Computed values

| Formula | Symmetry | Functional | Remark | Result |
|---|---|---|---|---|
| BiAl2Se4 | P4/nnc, #126 | r2SCAN+rVV10 | - | κ_ph,a (300 K, r2SCAN BTE) 2.45 W/m·K; lattice thermal conductivity along the b axis at room temperature (BTE, r2SCAN) 2.45 W/m·K; c-axis phonon thermal conductivity κ_ph at room temperature (Boltzmann transport equation, r²SCAN meta-GGA) 4.91 W/m·K; r2SCAN BTE mean free path Λ_50 at 50% thermal conductivity accumulation at room temperature 62.2 nm; mean κ_lat at room temperature with no phonon–isotope scattering (r2SCAN phonon BTE) 3.35 W/m·K; four-phonon scattering rate of heat-carrying phonons normalized to their total rate at room temperature (Boltzmann equation, r2SCAN functional) 6.4 % |
| ScCrO3 (scandium chromite) | Pnma, #62 | r2SCAN | without scattering by spins | κ_ph,a (300 K, r2SCAN BTE) 7.12 W/m·K; lattice thermal conductivity along the b axis at room temperature (BTE, r2SCAN) 6.11 W/m·K; c-axis phonon thermal conductivity κ_ph at room temperature (Boltzmann transport equation, r²SCAN meta-GGA) 5.38 W/m·K; mean κ_lat at room temperature with no phonon–isotope scattering (r2SCAN phonon BTE) 6.24 W/m·K; lattice thermal conductivity along the most conductive direction at room temperature (BTE, r2SCAN) 7.12 W/m·K |